DFT results

one F atom replacing one O atom in amorphous In-Zn oxide (In:Zn atomic ratio 1:1), at an O site with original bond lengths of 1.86 and 1.88 Å (Zn–O) and 2.07 Å (In–O) / HSE06 hybrid DFT (remark: a learned potential made the glass; not checked against measurements; one site in one model) / transition level below conduction band (+1/-1): -0.63 eV